Computed values

nitrogen dangling bond backed by two silicon atoms in the vicinity of the interface between a nitrided SiO2 film and (110)-oriented silicon, 0.3 Å into the amorphous SiO2 from interface 2, total charge +1, reaction: N-H + H in a bond of the channel → bare N + H2; r2SCAN + harmonic transition-state theory (remark: one path at one site in one model; a route with other bond changes is lower; only H's modes are counted; no tunnelling; not checked against measurements); k_f,H/k_f,D at 125 °C 3.3; k_f,H/k_f,D at 400 °C 2.3; reverse H/D kinetic isotope effect at 125 °C 1.9; reverse H/D kinetic isotope effect at 400 °C 2.0
V_O near the a-HfO2/a-In3GaZn2O8 interface, 5.1 Å into the amorphous HfO2 from interface 1, total charge +1, reaction: H in the O vacancy → the vacancy + H on a nearby anion; r2SCAN + harmonic transition-state theory (remark: one path at one site in one model; may include a change elsewhere in the stack; a lower spin state wasn't relaxed; only H's modes are counted; no tunnelling; not checked against measurements); k_f,H/k_f,D at 125 °C 1.7; k_f,H/k_f,D at 400 °C 1.5
O3≡Si• dangling bond near the SiO2/Si0.75Ge0.25(110) interface, with the Si0.75Ge0.25 pseudomorphically strained to Si, 4.3 Å into the amorphous SiO2 from interface 2, total charge 0, reaction: Si• + HF → Si-F + H; r2SCAN + harmonic transition-state theory (remark: one path at one site in one model; only H's modes are counted; no tunnelling; not checked against measurements); k_f,H/k_f,D at 125 °C 4.6; k_f,H/k_f,D at 400 °C 2.6; reverse H/D kinetic isotope effect at 125 °C 0.9; reverse H/D kinetic isotope effect at 400 °C 1.2
near-interface Si dangling bond backed by three C, SiO2 on the polar faces of 4H-SiC, model 3, 0.6 Å into the 4H-SiC from interface 1, the Si face, (0001), of 4H-SiC against SiO2, total charge +1, reaction: Si-H + H in a bond of the channel → bare Si + H2; r2SCAN + harmonic transition-state theory (remark: one path at one site in one model; only H's modes are counted; no tunnelling; the same calculation in HSE06 missed its lab check); k_f,H/k_f,D at 125 °C 2.7; k_f,H/k_f,D at 400 °C 1.9; reverse H/D kinetic isotope effect at 125 °C 1.8; reverse H/D kinetic isotope effect at 400 °C 1.9